Task: estimate the GGA-PBEsol result for LiCsTe in P-6m2.
Answer: computed band gap 1.98 eV

Task: estimate the HSE result for NiMnCo2B2 in Fmm2 (+2.25% shear strain between [001] and [100]).
Answer: computed band gap 0.00 eV

Q: What does HSE give for TiKO3 in C2/m?
A: The computed band gap is 3.37 eV.

Task: estimate the PBEsol0 result for Ge2SeTe in Pmm2 (remark: doubtful).
Answer: computed band gap 0.94 eV